Computed values

Calculations on the (10-14) surface of Pt<sub>4</sub>ZnGa<sub>4</sub>Si<sub>3</sub> in R3m with DFT-r2SCAN yield a surface formation energy of 1.00 J/m².

Calculations on the (01-12) surface of NaTaO<sub>3</sub> in R-3c with DFT-r2SCAN (remark: may be polar) yield a surface formation energy of 1.39 J/m².

With r2SCAN+rVV10, we obtain for the (01-15) surface of HfGeSe<sub>3</sub> in R-3 a surface formation energy of 0.40 J/m².

With DFT-r2SCAN, we obtain for the (100) surface of Ba<sub>3</sub>GeO<sub>5</sub> in I4/mcm a surface formation energy of 0.79 J/m².

Calculations on the (001) surface of Cu<sub>3</sub>Ge<sub>2</sub>Nb<sub>2</sub>O<sub>12</sub> in P1 with r2SCAN+U (remark: may be polar) yield a surface formation energy of 0.75 J/m².

With DFT-r2SCAN, we obtain for the (10-11) surface of Li3Ta6W2Ir8Al5Sn3 in R3m (remark: may be polar) a surface formation energy of 2.03 J/m².

Calculations on the (210) surface of PbSn<sub>3</sub>Te<sub>4</sub> in Pm-3m with r2SCAN+rVV10 yield a surface formation energy of 0.40 J/m².

With DFT-r2SCAN, we obtain for the (011) surface of Sr2CaWO6 in P21/c (remark: perhaps lowered by a distortion) a surface formation energy of 1.24 J/m².

Calculations on the (0001) surface of Ca<sub>17</sub>HgSb<sub>6</sub>(BO<sub>3</sub>)<sub>6</sub> in P31m with DFT-r2SCAN (remark: may be polar) yield a surface formation energy of 0.80 J/m².

Calculations on the (10-3) surface of LaTa<sub>3</sub>N<sub>6</sub> in P2<sub>1</sub>/m with DFT-r2SCAN yield a surface formation energy of 1.09 J/m².

Calculations on the (0001) surface of Th<sub>2</sub>CF in R-3m with r2SCAN+rVV10 yield a surface formation energy of 0.64 J/m².

With DFT-r2SCAN, we obtain for the (010) surface of La<sub>23</sub>TcO<sub>24</sub>(O<sub>2</sub>)<sub>12</sub> in Pm a surface formation energy of 0.64 J/m².

Calculations on the (10-1) surface of Ba<sub>2</sub>O(O<sub>2</sub>) in C2/m with r2SCAN+rVV10 yield a surface formation energy of 0.46 J/m².

With DFT-r2SCAN, we obtain for the (211) surface of Sr<sub>3</sub>PbGa<sub>8</sub>S<sub>16</sub> in Fddd a surface formation energy of 0.46 J/m².

With DFT-r2SCAN, we obtain for the (10-10) surface of Ti<sub>2</sub>AlC MAX phase in P6<sub>3</sub>/mmc a surface formation energy of 2.08 J/m².

Calculations on the (100) surface of rock-salt TiN in Fm-3m with DFT-PBEsol yield a surface formation energy of 1.53 J/m².

Calculations on the (11-20) surface of K<sub>2</sub>W<sub>4</sub>O<sub>13</sub> in P-3 with DFT-r2SCAN (remark: perhaps lowered by a distortion) yield a surface formation energy of 0.80 J/m².

With r2SCAN+rVV10, we obtain for the (11-1) surface of Se<sub>2</sub>S in C2 a surface formation energy of 0.23 J/m².

Calculations on the (11-1) surface of PdV<sub>2</sub>O<sub>6</sub> in P-1 with r2SCAN+U+rVV10 yield a surface formation energy of 0.41 J/m².

With DFT-r2SCAN, we obtain for the (010) surface of LiCuSi<sub>2</sub>B<sub>12</sub> in Pc a surface formation energy of 2.79 J/m².

With r2SCAN+rVV10, we obtain for the (14-50) surface of KBe<sub>6</sub>I<sub>13</sub> in R-3 (remark: perhaps lowered by a distortion) a surface formation energy of 0.21 J/m².

Calculations on the (221) surface of Li<sub>2</sub>PtAl in F-43m with DFT-r2SCAN yield a surface formation energy of 1.02 J/m².

With DFT-r2SCAN, we obtain for the (114) surface of ErPt<sub>5</sub>Ga<sub>2</sub> in I4/mmm a surface formation energy of 1.40 J/m².

With DFT-r2SCAN, we obtain for the (100) surface of SmPtAl in Pnma a surface formation energy of 1.37 J/m².

Calculations on the (101) surface of Cs<sub>4</sub>ZnSe<sub>3</sub> in P2<sub>1</sub>/m with r2SCAN+rVV10 yield a surface formation energy of 0.28 J/m².

With DFT-r2SCAN, we obtain for the (0001) surface of TlPbIn<sub>9</sub>Hf<sub>3</sub>(BO<sub>3</sub>)<sub>14</sub> in R3 a surface formation energy of 0.17 J/m².

With r2SCAN+rVV10, we obtain for the (114) surface of CuAl<sub>3</sub>PN<sub>5</sub> in I-42m (remark: may be polar) a surface formation energy of 2.86 J/m².

Calculations on the (011) surface of La2TiIrO6 in P21/c with DFT-r2SCAN yield a surface formation energy of 0.62 J/m².

With DFT-r2SCAN, we obtain for the (331) surface of fluorite-type NiSi<sub>2</sub> (without spin polarization) a surface formation energy of 1.24 J/m².

With DFT-r2SCAN, we obtain for the (001) surface of Ni<sub>2</sub>TiSn in P4/mmm (without spin polarization) a surface formation energy of 1.33 J/m².

With DFT-r2SCAN, we obtain for the (110) surface of Nb<sub>11</sub>VSi<sub>11</sub>B in Imm2 a surface formation energy of 1.59 J/m².

Calculations on the (010) surface of Cu<sub>3</sub>SeBr<sub>2</sub> in Imm2 with DFT-r2SCAN yield a surface formation energy of 0.11 J/m².